## BN (F-43m), C_B-C_B pair, charge -1, spin 1/2, about C1 symmetry, nucleus: C with 2 N at 1.43 to 1.44 Å and 1 C at 1.45 Å, part of the defect and with the most spin
r2SCAN on HSE06 geometries results
remark: this charge is never the stable one; in a test radical the isotropic part was over 25% off the all-electron value
isotropic ¹³C hyperfine coupling a: 657 MHz
axial ¹³C hyperfine coupling b (A∥ = a + 2b): 54.7 MHz

## cubic diamond (C), Mg_C-As_C pair, charge 0, spin 1/2, about C3v symmetry, nucleus: C with 4 C at 1.49 to 1.55 Å, 4.84 Å from the atom with the most spin, mean of 3 alike
r2SCAN on HSE06 geometries results
remark: in a test radical the isotropic part was over 25% off the all-electron value
isotropic ¹³C hyperfine coupling a: 5.48 MHz
axial ¹³C hyperfine coupling b (A∥ = a + 2b): 0.93 MHz

## 4H-SiC, vanadium replacing Si paired with a Si-on-C antisite, 4H polytype, charge 0, spin 1/2, on the quasi-cubic site of C and the quasi-cubic site of Si, about C1 symmetry, nucleus: C with 3 Si at 1.85 to 1.86 Å and 1 V at 1.99 Å, 1.99 Å from the atom with the most spin
PBEsol on HSE06 geometries results
isotropic ¹³C hyperfine coupling a: -9.25 MHz
axial ¹³C hyperfine coupling b (A∥ = a + 2b): 3.19 MHz
net spin on the atom (in its Voronoi cell): 0.028 electrons

## ordered Hf0.5Zr0.5O2 (Pc), Ta_Hf-C_O pair, polar orthorhombic phase, Hf and Zr in alternate (001) planes, charge 0, spin 1/2, on the O site with 2 Hf and 1 Zr at a mean 2.11 Å, about C1 symmetry, nucleus: C with 1 Ta at 1.97 Å, 1 Hf at 2.23 Å and 1 Zr at 2.26 Å, part of the defect and with the most spin
r2SCAN on HSE06 geometries results
remark: this charge is never the stable one; in a test radical the isotropic part was over 25% off the all-electron value
isotropic ¹³C hyperfine coupling a: 84.7 MHz
axial ¹³C hyperfine coupling b (A∥ = a + 2b): 55.2 MHz